crystal, symmetry, system, theory, remark, mean distance from the Sr site to its 3 nearest neighbours [Å]
SrGaPO, No. 156, lattice fixed to that of BaGaPO, DFT (r2SCAN), doubtful: two programs disagree under PBEsol, 2.495